Relaxed structures from a DFT study of Nb on Zr's site next to a vacancy of Zr in ZrO2 (P21/c)

They can include metastable forms and reference structures, such as a clean host or a free molecule. Learned potentials proposed many of the starting structures, and made any amorphous part.

A periodic cell (NbO96Zr46, charge -3), relaxed in HSE06:
143
Lattice="-4.2653 -10.3944 -5.2491 4.2653 -10.3944 5.2491 -11.1837 5.1972 5.2491" pbc="T T T"
Zr -3.381 -10.181 -3.744
O -4.967 -9.075 -2.765
O -4.493 -11.73 -2.515
O -4.482 -6.558 -2.509
O -2.646 -9.495 -1.854
O -2.606 -14.677 -1.823
O -7.772 -9.521 -1.808
O -2.603 -4.292 -1.847
Zr -6.049 -10.612 -1.531
Zr -6.039 -5.425 -1.542
Zr -3.801 -13.201 -1.084
Zr -8.965 -8.015 -1.089
Zr -3.787 -8.017 -1.094
O -2.102 -17.3 -0.813
O -7.249 -12.115 -0.81
O -2.206 -12.014 -0.766
O -12.384 -6.886 -0.796
O -7.249 -6.915 -0.805
O -2.143 -6.857 -0.776
O -0.396 -9.002 -0.268
O -0.224 -19.553 -0.139
O -0.224 -14.375 -0.112
O -5.381 -14.333 -0.124
O -10.54 -9.121 -0.102
O -5.388 -9.127 -0.129
O -10.511 -3.93 -0.141
O -5.381 -3.933 -0.135
O -0.239 -3.918 -0.126
O -4.952 -11.652 0.125
O -10.056 -6.454 0.097
O -4.934 -6.451 0.122
O -3.042 -13.878 0.795
O -8.21 -8.686 0.801
O -3.072 -8.676 0.81
O -13.344 -3.51 0.784
O -8.186 -3.486 0.789
O -3.045 -3.481 0.785
Zr -1.349 -17.994 1.08
Zr -6.502 -12.779 1.095
Zr -1.293 -12.706 1.089
Zr -1.262 -7.678 1.117
Zr -11.642 -7.556 1.101
Zr -6.489 -7.578 1.097
Zr -11.632 -2.39 1.11
Zr -6.486 -2.361 1.089
Zr -1.331 -2.373 1.093
Zr -4.23 -15.358 1.51
Zr 0.9 -15.379 1.515
Zr -9.422 -10.181 1.545
Zr -4.255 -10.171 1.533
Zr -9.398 -4.973 1.518
Zr -4.215 -4.986 1.526
Zr 0.901 -4.964 1.522
Zr -4.262 0.226 1.537
O -2.535 -16.483 1.819
O -7.699 -11.289 1.824
O -2.572 -11.27 1.829
O -12.852 -6.094 1.838
O -7.676 -6.09 1.823
O -2.521 -6.103 1.838
O -7.679 -0.87 1.824
O -2.542 -0.882 1.814
O -5.806 -14.255 2.488
O -0.673 -14.321 2.484
O -5.845 -9.056 2.5
O -10.978 -9.035 2.517
O -10.956 -3.889 2.458
O -5.805 -3.86 2.498
O -0.679 -3.849 2.496
O -5.828 1.349 2.534
O -5.353 -16.926 2.734
O -5.382 -11.733 2.749
O -0.815 -8.947 2.679
O -10.485 -6.516 2.689
O -5.353 -6.538 2.747
O -0.159 -6.489 2.745
O -5.364 -1.33 2.746
O -0.347 -11.862 2.808
O -10.513 -11.734 2.765
O -10.522 -1.34 2.756
O -8.618 -14.677 3.4
O -3.491 -14.707 3.414
O -8.656 -9.523 3.429
O -3.538 -9.53 3.439
O -8.629 -4.319 3.408
O -3.488 -4.309 3.418
O -8.649 0.901 3.43
Zr -6.919 -15.802 3.707
Zr -12.082 -10.617 3.725
Zr -6.961 -10.619 3.729
Zr -1.724 -10.592 3.676
O 1.775 -9.498 3.652
Zr -6.936 -5.423 3.724
Zr -1.778 -5.429 3.701
Zr -12.087 -0.242 3.74
Zr -6.933 -0.216 3.739
Zr -12.065 -5.397 3.752
Zr -4.669 -13.195 4.149
Zr 0.416 -13.23 4.115
Zr 0.412 -8.015 4.139
Zr -9.854 2.408 4.147
Zr -9.869 -13.24 4.151
Zr -9.879 -7.963 4.173
Zr -4.688 -8.031 4.152
Zr -9.841 -2.877 4.249
Zr -4.707 -2.815 4.156
O 2.175 -12.081 4.417
O -8.108 -1.691 4.412
O -8.135 -12.11 4.464
O -2.986 -12.091 4.469
O -8.111 -6.919 4.456
O -2.98 -6.912 4.46
O -6.256 -9.147 5.134
O -6.263 -3.943 5.129
O -1.126 -9.144 5.198
O -11.044 -6.576 5.207
O -10.989 3.936 5.344
O -10.951 -11.688 5.375
O -5.803 -11.667 5.382
O -0.637 -11.655 5.387
O -5.797 -6.463 5.37
O -0.652 -6.467 5.353
O -5.781 -1.252 5.36
O -10.957 -1.231 5.379
O -3.94 -3.493 6.037
O -9.1 -3.341 6.044
O -9.1 1.749 6.049
O -9.087 -8.669 6.059
O -3.948 -8.674 6.064
O 1.167 -8.64 6.09
Zr -7.449 -2.408 6.327
Zr -7.359 -7.577 6.357
Zr -2.225 -7.58 6.351
Zr -5.141 -10.187 6.795
Zr -5.155 -4.988 6.793
O -8.579 -11.305 7.085
O -3.41 -6.074 7.071
O -8.538 -0.807 7.057
O -8.43 -6.071 7.171
O -6.71 -9.057 7.755
O -6.726 -3.894 7.773
O -6.159 -6.533 8.003
Nb -8.013 -5.427 8.845

A periodic cell (NbO96Zr46, charge -4, net moment 1 μB), relaxed in HSE06:
143
Lattice="-4.2653 -10.3944 -5.2491 4.2653 -10.3944 5.2491 -11.1837 5.1972 5.2491" pbc="T T T"
Zr -3.388 -10.163 -3.728
O -4.923 -9.076 -2.718
O -4.459 -11.704 -2.507
O -4.483 -6.526 -2.502
O -2.612 -14.678 -1.849
O -2.579 -9.469 -1.848
O -2.603 -4.333 -1.84
O -7.819 -9.58 -1.726
Zr -6.06 -10.598 -1.536
Zr -6.044 -5.421 -1.541
Zr -3.811 -13.205 -1.122
Zr -8.966 -8.025 -1.089
Zr -3.816 -8.011 -1.111
O -1.966 -17.255 -0.78
O -7.244 -12.124 -0.798
O -2.098 -12.074 -0.789
O -12.391 -6.909 -0.8
O -7.247 -6.917 -0.805
O -2.1 -6.895 -0.777
O -5.378 -14.258 -0.153
O -0.2 -9.118 -0.162
O -0.216 -19.541 -0.094
O -0.244 -14.323 -0.113
O -10.54 -9.138 -0.094
O -5.401 -9.111 -0.122
O -0.225 -3.965 -0.121
O -10.501 -3.934 -0.137
O -5.378 -3.938 -0.124
O -4.928 -11.626 0.109
O -10.075 -6.462 0.129
O -4.932 -6.461 0.118
O -3.052 -13.876 0.776
O -8.22 -8.657 0.829
O -3.066 -8.704 0.772
O -13.318 -3.511 0.778
O -8.193 -3.474 0.803
O -3.03 -3.525 0.786
Zr -1.486 -17.999 0.991
Zr -6.483 -12.777 1.079
Zr -1.348 -12.759 1.113
Zr -11.661 -7.576 1.105
Zr -6.488 -7.581 1.095
Zr -1.31 -7.589 1.134
Zr -11.628 -2.383 1.077
Zr -6.467 -2.363 1.079
Zr -1.336 -2.347 1.085
Zr -4.265 -15.368 1.498
Zr 0.885 -15.403 1.517
Zr -9.41 -10.172 1.531
Zr -4.231 -10.172 1.528
Zr -9.395 -4.976 1.513
Zr -4.238 -4.985 1.533
Zr 0.865 -5.014 1.539
Zr -4.278 0.253 1.508
Zr 0.887 -10.143 1.572
O -2.546 -16.434 1.832
O -7.683 -11.271 1.81
O -2.577 -11.327 1.845
O -12.833 -6.079 1.837
O -7.687 -6.076 1.814
O -7.686 -0.881 1.831
O -2.549 -0.917 1.848
O -2.647 -6.182 1.858
O -0.781 -9.187 2.366
O -5.821 -14.256 2.487
O -0.67 -14.256 2.503
O -5.83 -9.066 2.496
O -10.941 -9.022 2.503
O -10.954 -3.858 2.48
O -5.825 -3.872 2.502
O -0.679 -3.81 2.498
O -0.301 -6.407 2.58
O -5.837 1.35 2.579
O -10.495 -11.729 2.728
O -5.367 -11.738 2.739
O -5.382 -1.357 2.747
O -10.497 -1.343 2.725
O -5.351 -16.928 2.767
O -0.199 -11.742 2.753
O -10.504 -6.512 2.756
O -5.392 -6.544 2.75
O -8.632 -14.698 3.418
O -3.492 -14.689 3.435
O 1.774 -9.617 3.391
O -8.645 -9.516 3.423
O -3.513 -9.509 3.424
O -8.638 -4.315 3.409
O -3.489 -4.314 3.417
O -8.655 0.877 3.437
Zr -6.93 -15.821 3.703
Zr -12.098 -10.645 3.739
Zr -6.931 -10.621 3.714
Zr -1.709 -10.52 3.743
Zr -1.736 -5.475 3.714
Zr -12.076 -5.408 3.726
Zr -6.934 -5.42 3.724
Zr -12.078 -0.239 3.72
Zr -6.927 -0.214 3.726
Zr -4.655 -13.195 4.146
Zr 0.483 -13.212 4.147
Zr -9.834 -2.816 4.139
Zr -4.682 -2.836 4.144
Zr -9.868 -13.214 4.169
Zr -9.856 -8.023 4.159
Zr -4.694 -8.02 4.158
Zr -9.864 2.397 4.166
O 2.205 -12.156 4.442
O -8.105 -12.124 4.433
O -8.136 -6.916 4.439
O -3.017 -6.916 4.45
O -8.113 -1.726 4.444
O -2.962 -12.08 4.465
O -6.281 -9.147 5.118
O -6.259 -3.941 5.129
O -1.334 -9.255 5.291
O -10.92 -1.29 5.317
O -10.82 -11.652 5.364
O -5.789 -11.653 5.363
O -0.595 -11.696 5.362
O -10.959 -6.455 5.379
O -5.823 -6.461 5.37
O -0.802 -6.319 5.432
O -5.799 -1.264 5.368
O -10.904 3.907 5.38
O -9.079 -8.73 6.019
O -9.063 -3.504 6.033
O -3.939 -3.489 6.048
O -9.089 1.729 6.043
O -3.993 -8.646 6.069
O 1.185 -8.705 6.287
Zr -2.161 -7.598 6.298
Zr -7.384 -7.587 6.354
Zr -7.377 -2.374 6.355
Zr -5.123 -10.161 6.778
Zr -5.128 -4.997 6.796
O -8.546 -0.861 7.038
O -8.555 -11.305 7.077
O -8.618 -6.189 7.065
O -3.437 -6.098 7.093
O -6.707 -9.061 7.756
O -6.698 -3.853 7.768
O -6.26 -6.522 7.989
Nb -7.892 -5.364 8.902

A periodic cell (NbO96Zr46, charge -3), relaxed in DD-r2SCAN (20.6% exact exchange):
143
Lattice="-4.2734 -10.3983 -5.2344 4.2734 -10.3983 5.2344 -11.1317 5.1992 5.2344" pbc="T T T"
Zr -3.388 -10.19 -3.733
O -4.97 -9.076 -2.751
O -4.484 -11.736 -2.514
O -4.473 -6.561 -2.51
O -2.625 -14.71 -1.797
O -7.775 -9.549 -1.783
O -2.662 -9.522 -1.829
O -2.62 -4.317 -1.823
Zr -6.038 -10.612 -1.526
Zr -6.028 -5.421 -1.538
Zr -3.799 -13.202 -1.082
Zr -8.945 -8.014 -1.088
Zr -3.784 -8.016 -1.092
O -2.081 -17.335 -0.837
O -7.216 -12.143 -0.827
O -2.184 -12.047 -0.788
O -12.334 -6.916 -0.815
O -7.216 -6.942 -0.823
O -2.128 -6.878 -0.794
O -0.402 -9.009 -0.26
O -0.235 -19.563 -0.136
O -0.233 -14.379 -0.107
O -5.377 -14.341 -0.117
O -10.518 -9.128 -0.096
O -5.382 -9.134 -0.122
O -10.49 -3.933 -0.134
O -5.374 -3.936 -0.128
O -0.245 -3.921 -0.118
O -4.931 -11.655 0.118
O -10.021 -6.454 0.091
O -4.914 -6.451 0.116
O -3.049 -13.861 0.813
O -8.201 -8.666 0.819
O -3.078 -8.657 0.826
O -13.324 -3.486 0.802
O -8.177 -3.464 0.806
O -3.05 -3.462 0.803
Zr -1.342 -18.006 1.077
Zr -6.479 -12.788 1.093
Zr -1.282 -12.716 1.087
Zr -1.257 -7.681 1.114
Zr -11.604 -7.564 1.099
Zr -6.467 -7.586 1.094
Zr -11.595 -2.396 1.106
Zr -6.462 -2.367 1.087
Zr -1.323 -2.379 1.09
Zr -4.215 -15.369 1.505
Zr 0.9 -15.39 1.51
Zr -9.392 -10.19 1.54
Zr -4.239 -10.179 1.53
Zr -9.366 -4.979 1.513
Zr -4.202 -4.993 1.522
Zr 0.903 -4.972 1.517
Zr -4.245 0.222 1.53
O -2.503 -16.464 1.792
O -7.655 -11.269 1.8
O -2.543 -11.255 1.804
O -12.792 -6.071 1.81
O -7.632 -6.069 1.799
O -2.495 -6.084 1.816
O -2.512 -0.858 1.788
O -7.635 -0.849 1.802
O -5.788 -14.258 2.489
O -0.669 -14.324 2.483
O -5.826 -9.057 2.501
O -10.944 -9.036 2.517
O -10.922 -3.889 2.458
O -5.789 -3.86 2.498
O -0.676 -3.849 2.496
O -5.81 1.35 2.532
O -5.321 -16.935 2.72
O -10.468 -11.743 2.749
O -5.35 -11.739 2.736
O -0.807 -8.947 2.671
O -10.439 -6.522 2.677
O -5.321 -6.543 2.733
O -0.145 -6.493 2.731
O -10.475 -1.347 2.744
O -5.332 -1.333 2.732
O -0.326 -11.866 2.793
O -8.598 -14.707 3.411
O -3.485 -14.735 3.425
O -3.527 -9.554 3.447
O -8.637 -9.549 3.441
O -8.609 -4.344 3.419
O -3.484 -4.333 3.429
O -8.631 0.872 3.444
Zr -6.884 -15.803 3.697
Zr -12.033 -10.615 3.714
Zr -6.926 -10.617 3.72
Zr -1.699 -10.593 3.663
O 1.751 -9.541 3.682
Zr -12.015 -5.395 3.743
Zr -6.9 -5.42 3.714
Zr -1.76 -5.426 3.692
Zr -12.037 -0.236 3.729
Zr -6.9 -0.215 3.731
Zr -9.828 -13.239 4.139
Zr -4.642 -13.195 4.137
Zr 0.431 -13.23 4.103
Zr -4.661 -8.031 4.142
Zr 0.426 -8.014 4.124
Zr -4.681 -2.811 4.146
Zr -9.811 2.412 4.136
Zr -9.834 -7.96 4.161
Zr -9.801 -2.874 4.238
O -8.079 -12.139 4.43
O -2.945 -12.116 4.438
O 2.208 -12.117 4.382
O -8.055 -6.944 4.425
O -2.941 -6.936 4.431
O -8.047 -1.727 4.379
O -6.227 -9.152 5.127
O -6.235 -3.947 5.125
O -1.109 -9.15 5.185
O -10.985 -6.571 5.194
O -5.754 -6.464 5.35
O -0.624 -6.467 5.331
O -5.739 -1.25 5.341
O -10.933 3.944 5.32
O -10.895 -11.687 5.352
O -5.761 -11.669 5.361
O -0.607 -11.658 5.365
O -10.902 -1.228 5.356
O -3.924 -3.471 6.042
O -3.93 -8.656 6.069
O -9.056 -8.648 6.064
O 1.167 -8.613 6.099
O -9.08 -3.311 6.058
O -9.072 1.778 6.056
Zr -7.317 -7.581 6.343
Zr -2.194 -7.588 6.334
Zr -7.406 -2.417 6.315
Zr -5.103 -10.196 6.776
Zr -5.116 -4.996 6.775
O -8.509 -11.284 7.043
O -3.357 -6.053 7.031
O -8.466 -0.777 7.013
O -8.359 -6.041 7.135
O -6.669 -9.06 7.74
O -6.688 -3.896 7.762
O -6.105 -6.542 7.975
Nb -7.954 -5.425 8.824

A periodic cell (NbO96Zr46, charge -4, net moment 1 μB), relaxed in DD-r2SCAN (20.6% exact exchange):
143
Lattice="-4.2734 -10.3983 -5.2344 4.2734 -10.3983 5.2344 -11.1317 5.1992 5.2344" pbc="T T T"
Zr -3.397 -10.172 -3.715
O -4.932 -9.079 -2.704
O -4.454 -11.713 -2.505
O -4.476 -6.535 -2.498
O -2.634 -14.714 -1.815
O -2.6 -9.498 -1.819
O -2.623 -4.36 -1.808
O -7.835 -9.626 -1.681
Zr -6.053 -10.597 -1.527
Zr -6.033 -5.417 -1.534
Zr -3.809 -13.205 -1.115
Zr -8.946 -8.025 -1.088
Zr -3.813 -8.009 -1.105
O -1.937 -17.311 -0.804
O -7.207 -12.16 -0.817
O -2.079 -12.105 -0.808
O -12.345 -6.936 -0.814
O -7.211 -6.95 -0.829
O -2.082 -6.922 -0.794
O -0.209 -9.122 -0.152
O -0.226 -19.55 -0.082
O -5.372 -14.267 -0.142
O -0.255 -14.332 -0.102
O -10.521 -9.144 -0.084
O -5.395 -9.118 -0.113
O -0.235 -3.967 -0.111
O -10.483 -3.939 -0.128
O -5.374 -3.942 -0.114
O -4.909 -11.629 0.105
O -10.04 -6.464 0.123
O -4.914 -6.462 0.115
O -3.063 -13.851 0.8
O -3.073 -8.684 0.793
O -13.297 -3.487 0.8
O -8.189 -3.451 0.824
O -3.041 -3.499 0.81
O -8.215 -8.631 0.851
Zr -1.486 -18.012 0.996
Zr -6.462 -12.788 1.079
Zr -1.34 -12.77 1.112
Zr -11.623 -7.585 1.105
Zr -6.468 -7.589 1.095
Zr -1.303 -7.597 1.135
Zr -11.591 -2.387 1.077
Zr -6.448 -2.37 1.08
Zr -1.33 -2.354 1.085
Zr -4.248 -15.379 1.496
Zr 0.885 -15.413 1.518
Zr -9.38 -10.18 1.529
Zr -4.218 -10.181 1.526
Zr -9.367 -4.984 1.51
Zr -4.227 -4.991 1.533
Zr 0.868 -5.022 1.538
Zr -4.267 0.246 1.511
Zr 0.886 -10.149 1.571
O -2.502 -16.398 1.798
O -2.55 -11.309 1.821
O -7.638 -11.248 1.784
O -2.617 -6.158 1.832
O -12.774 -6.057 1.813
O -7.64 -6.051 1.787
O -7.644 -0.86 1.812
O -2.519 -0.882 1.819
O -0.779 -9.186 2.371
O -5.804 -14.26 2.49
O -0.666 -14.258 2.508
O -5.813 -9.066 2.499
O -10.912 -9.026 2.507
O -10.923 -3.858 2.482
O -5.811 -3.87 2.506
O -0.678 -3.813 2.499
O -0.284 -6.417 2.577
O -5.823 1.352 2.579
O -10.448 -11.735 2.718
O -5.338 -11.745 2.727
O -0.186 -11.749 2.741
O -10.458 -6.519 2.744
O -5.361 -6.548 2.74
O -5.35 -1.358 2.734
O -10.452 -1.346 2.714
O -5.318 -16.937 2.753
O -8.614 -14.728 3.434
O 1.753 -9.648 3.413
O -8.626 -9.543 3.436
O -3.509 -9.537 3.436
O -8.62 -4.342 3.422
O -3.488 -4.341 3.432
O -3.491 -14.723 3.452
O -8.637 0.853 3.452
Zr -6.896 -15.824 3.696
Zr -12.054 -10.65 3.734
Zr -6.899 -10.619 3.706
Zr -1.693 -10.524 3.735
Zr -1.714 -5.472 3.706
Zr -12.027 -5.405 3.717
Zr -6.901 -5.418 3.718
Zr -12.029 -0.234 3.713
Zr -6.894 -0.21 3.721
Zr -4.633 -13.196 4.136
Zr 0.493 -13.212 4.139
Zr -9.793 -2.813 4.129
Zr -4.656 -2.833 4.136
Zr -9.828 -13.212 4.161
Zr -9.817 -8.022 4.15
Zr -4.666 -8.018 4.151
Zr -9.822 2.402 4.156
O -8.051 -12.15 4.402
O 2.231 -12.188 4.413
O -2.924 -12.109 4.436
O -8.081 -6.943 4.409
O -2.975 -6.941 4.421
O -8.057 -1.752 4.416
O -6.251 -9.152 5.114
O -6.232 -3.946 5.126
O -5.748 -11.655 5.344
O -0.571 -11.699 5.344
O -10.766 -11.649 5.348
O -1.311 -9.264 5.28
O -10.864 -1.286 5.3
O -10.902 -6.454 5.36
O -5.781 -6.462 5.354
O -0.769 -6.32 5.411
O -5.757 -1.263 5.35
O -10.853 3.915 5.359
O -9.05 -8.709 6.026
O -9.031 -3.483 6.038
O -3.97 -8.63 6.074
O -3.925 -3.466 6.057
O -9.062 1.755 6.053
O 1.154 -8.645 6.346
Zr -7.34 -7.593 6.34
Zr -2.123 -7.604 6.28
Zr -7.332 -2.381 6.342
Zr -5.084 -10.168 6.76
Zr -5.091 -5.004 6.782
O -8.489 -11.284 7.04
O -8.552 -6.162 7.028
O -8.478 -0.837 7
O -3.386 -6.08 7.057
O -6.667 -9.063 7.743
O -6.659 -3.852 7.759
O -6.208 -6.528 7.965
Nb -7.838 -5.361 8.887

A periodic cell (NbO96Zr46, charge -3), relaxed in r2SCAN:
143
Lattice="-4.2817 -10.4501 -5.2588 4.2817 -10.4501 5.2588 -11.1779 5.2251 5.2588" pbc="T T T"
Zr -3.397 -10.236 -3.753
O -4.987 -9.12 -2.766
O -4.493 -11.796 -2.526
O -4.483 -6.594 -2.521
O -2.632 -14.788 -1.801
O -7.799 -9.599 -1.788
O -2.669 -9.574 -1.832
O -2.628 -4.342 -1.827
Zr -6.055 -10.669 -1.532
Zr -6.046 -5.453 -1.543
Zr -3.812 -13.273 -1.089
Zr -8.978 -8.059 -1.095
Zr -3.799 -8.06 -1.099
O -2.086 -17.425 -0.845
O -7.24 -12.206 -0.836
O -2.188 -12.111 -0.798
O -12.376 -6.954 -0.823
O -7.241 -6.979 -0.832
O -2.134 -6.917 -0.805
O -0.404 -9.058 -0.258
O -0.238 -19.661 -0.139
O -5.399 -14.413 -0.118
O -0.238 -14.45 -0.109
O -10.559 -9.174 -0.097
O -5.405 -9.18 -0.124
O -10.531 -3.953 -0.135
O -5.397 -3.957 -0.129
O -0.25 -3.942 -0.12
O -4.944 -11.712 0.12
O -10.053 -6.486 0.094
O -4.929 -6.483 0.117
O -3.06 -13.927 0.82
O -8.231 -8.707 0.827
O -3.09 -8.697 0.833
O -13.373 -3.498 0.812
O -8.207 -3.479 0.815
O -3.062 -3.476 0.811
Zr -1.346 -18.09 1.084
Zr -6.501 -12.847 1.1
Zr -1.285 -12.775 1.093
Zr -1.259 -7.716 1.121
Zr -11.645 -7.597 1.106
Zr -6.489 -7.62 1.102
Zr -11.635 -2.404 1.114
Zr -6.485 -2.374 1.094
Zr -1.327 -2.389 1.098
Zr 0.9 -15.461 1.515
Zr -4.234 -15.44 1.51
Zr -9.429 -10.236 1.545
Zr -4.257 -10.225 1.535
Zr -9.404 -4.999 1.518
Zr -4.22 -5.014 1.527
Zr 0.902 -4.992 1.522
Zr -4.263 0.227 1.536
O -2.515 -16.543 1.796
O -7.684 -11.322 1.804
O -2.552 -11.308 1.808
O -12.839 -6.096 1.813
O -7.661 -6.097 1.803
O -2.506 -6.113 1.819
O -7.665 -0.851 1.806
O -2.523 -0.86 1.791
O -0.679 -14.393 2.493
O -5.816 -14.328 2.499
O -10.99 -9.079 2.528
O -5.853 -9.102 2.512
O -10.968 -3.907 2.471
O -5.816 -3.878 2.509
O -0.685 -3.868 2.507
O -5.838 1.357 2.543
O -5.34 -17.02 2.734
O -5.369 -11.798 2.75
O -0.816 -8.995 2.679
O -10.477 -6.554 2.693
O -5.341 -6.577 2.747
O -0.146 -6.528 2.743
O -5.35 -1.34 2.745
O -0.321 -11.922 2.805
O -10.505 -11.801 2.762
O -10.512 -1.354 2.759
O -8.633 -14.785 3.433
O -3.502 -14.811 3.445
O -8.644 -4.369 3.44
O -8.672 -9.599 3.462
O -3.542 -9.604 3.467
O -3.501 -4.358 3.45
O -8.666 0.873 3.465
Zr -6.912 -15.887 3.717
Zr -12.078 -10.672 3.733
Zr -6.954 -10.675 3.739
Zr -1.707 -10.65 3.682
O 1.745 -9.59 3.701
Zr -6.927 -5.451 3.733
Zr -1.77 -5.458 3.711
Zr -12.083 -0.241 3.748
Zr -12.059 -5.424 3.763
Zr -6.927 -0.22 3.75
Zr 0.423 -13.302 4.121
Zr 0.421 -8.058 4.142
Zr -9.869 -13.309 4.155
Zr -4.666 -13.264 4.155
Zr -4.685 -8.076 4.159
Zr -9.877 -8.003 4.178
Zr -4.705 -2.829 4.162
Zr -9.853 2.419 4.153
Zr -9.842 -2.893 4.256
O -8.113 -12.203 4.447
O 2.208 -12.183 4.398
O -8.09 -6.98 4.442
O -2.957 -6.974 4.447
O -8.082 -1.739 4.395
O -2.961 -12.179 4.453
O -6.258 -9.199 5.149
O -6.267 -3.966 5.147
O -1.123 -9.196 5.208
O -11.025 -6.601 5.224
O -10.978 3.965 5.344
O -10.936 -11.744 5.378
O -5.784 -11.727 5.388
O -0.613 -11.714 5.389
O -5.778 -6.494 5.376
O -0.629 -6.498 5.357
O -5.763 -1.256 5.367
O -10.944 -1.234 5.382
O -9.097 -8.686 6.097
O -3.951 -8.698 6.101
O 1.165 -8.654 6.131
O -3.946 -3.485 6.075
O -9.122 -3.328 6.09
O -9.113 1.791 6.089
Zr -7.439 -2.425 6.346
Zr -7.35 -7.612 6.375
Zr -2.208 -7.621 6.366
Zr -5.132 -10.243 6.806
Zr -5.146 -5.015 6.804
O -8.506 -0.779 7.041
O -8.548 -11.336 7.07
O -3.379 -6.08 7.06
O -8.4 -6.066 7.16
O -6.706 -9.103 7.776
O -6.723 -3.911 7.795
O -6.133 -6.575 8.014
Nb -7.992 -5.459 8.872

A periodic cell (NbO96Zr46, charge -4, net moment 1 μB), relaxed in r2SCAN:
143
Lattice="-4.2817 -10.4501 -5.2588 4.2817 -10.4501 5.2588 -11.1779 5.2251 5.2588" pbc="T T T"
Zr -3.406 -10.218 -3.734
O -4.95 -9.124 -2.72
O -4.463 -11.772 -2.517
O -4.488 -6.57 -2.511
O -2.642 -14.792 -1.818
O -2.608 -9.55 -1.821
O -2.632 -4.387 -1.811
O -7.857 -9.671 -1.689
Zr -6.07 -10.654 -1.532
Zr -6.051 -5.449 -1.539
Zr -3.823 -13.276 -1.124
Zr -8.979 -8.069 -1.094
Zr -3.828 -8.053 -1.112
O -1.948 -17.404 -0.812
O -7.233 -12.221 -0.825
O -2.085 -12.169 -0.817
O -12.386 -6.975 -0.823
O -7.237 -6.986 -0.836
O -2.087 -6.962 -0.803
O -0.214 -9.168 -0.152
O -0.229 -19.648 -0.086
O -0.26 -14.404 -0.104
O -5.395 -14.341 -0.145
O -10.562 -9.19 -0.086
O -5.417 -9.164 -0.115
O -10.524 -3.959 -0.13
O -5.398 -3.963 -0.116
O -0.239 -3.988 -0.112
O -4.923 -11.687 0.106
O -10.072 -6.495 0.125
O -4.928 -6.493 0.116
O -3.075 -13.917 0.807
O -3.085 -8.723 0.803
O -13.347 -3.5 0.809
O -8.218 -3.466 0.832
O -3.053 -3.512 0.817
O -8.244 -8.674 0.858
Zr -1.49 -18.097 1.003
Zr -6.485 -12.847 1.086
Zr -1.344 -12.829 1.119
Zr -11.665 -7.618 1.113
Zr -6.49 -7.622 1.102
Zr -1.306 -7.632 1.143
Zr -11.632 -2.395 1.084
Zr -6.471 -2.377 1.087
Zr -1.335 -2.359 1.09
Zr 0.883 -15.486 1.522
Zr -4.268 -15.449 1.501
Zr -9.418 -10.226 1.534
Zr -4.237 -10.227 1.531
Zr -9.404 -5.004 1.515
Zr -4.245 -5.011 1.537
Zr 0.866 -5.043 1.542
Zr -4.287 0.251 1.517
Zr 0.886 -10.195 1.58
O -2.515 -16.479 1.803
O -2.56 -11.361 1.823
O -7.669 -11.303 1.789
O -2.626 -6.184 1.835
O -12.821 -6.083 1.817
O -7.671 -6.08 1.793
O -7.673 -0.862 1.815
O -2.534 -0.886 1.824
O -0.784 -9.229 2.387
O -5.832 -14.33 2.5
O -0.677 -14.328 2.518
O -10.958 -9.071 2.517
O -5.84 -9.11 2.51
O -10.969 -3.876 2.493
O -5.839 -3.888 2.516
O -0.689 -3.831 2.509
O -0.283 -6.451 2.595
O -5.851 1.359 2.589
O -10.486 -11.795 2.731
O -5.356 -11.804 2.741
O -10.489 -1.353 2.729
O -5.369 -1.365 2.748
O -5.338 -17.022 2.766
O -0.185 -11.808 2.755
O -10.496 -6.552 2.758
O -5.38 -6.582 2.754
O 1.755 -9.698 3.439
O -8.655 -4.366 3.443
O -8.649 -14.804 3.454
O -3.508 -14.8 3.472
O -8.661 -9.592 3.456
O -3.525 -9.588 3.457
O -3.504 -4.365 3.451
O -8.671 0.855 3.472
Zr -6.924 -15.907 3.715
Zr -6.926 -10.677 3.726
Zr -1.723 -5.502 3.725
Zr -12.073 -5.437 3.737
Zr -6.929 -5.449 3.737
Zr -12.076 -0.24 3.732
Zr -6.922 -0.216 3.741
Zr -12.1 -10.709 3.753
Zr -1.701 -10.58 3.755
Zr -9.835 -2.832 4.147
Zr -9.871 -13.283 4.176
Zr -4.656 -13.266 4.153
Zr 0.487 -13.283 4.155
Zr -9.859 -8.067 4.169
Zr -4.69 -8.063 4.168
Zr -4.68 -2.852 4.153
Zr -9.865 2.41 4.173
O 2.237 -12.255 4.423
O -8.086 -12.213 4.419
O -8.117 -6.978 4.428
O -2.99 -6.978 4.437
O -8.093 -1.763 4.433
O -2.94 -12.172 4.451
O -6.283 -9.198 5.137
O -6.264 -3.966 5.149
O -1.325 -9.306 5.301
O -10.906 -1.293 5.328
O -0.577 -11.755 5.369
O -10.81 -11.707 5.372
O -5.772 -11.712 5.37
O -10.943 -6.484 5.388
O -5.804 -6.494 5.379
O -0.769 -6.356 5.435
O -5.781 -1.269 5.376
O -10.893 3.936 5.38
O -9.091 -8.748 6.06
O -3.99 -8.671 6.105
O -9.072 -3.497 6.074
O -3.946 -3.48 6.089
O -9.102 1.766 6.086
Zr -2.136 -7.638 6.312
O 1.152 -8.69 6.368
Zr -7.372 -7.626 6.372
Zr -7.364 -2.389 6.374
Zr -5.113 -10.214 6.79
Zr -5.119 -5.025 6.811
O -8.519 -0.84 7.03
O -8.528 -11.336 7.068
O -8.586 -6.185 7.063
O -3.407 -6.107 7.084
O -6.705 -9.107 7.779
O -6.699 -3.874 7.794
O -6.236 -6.559 8.004
Nb -7.875 -5.398 8.939
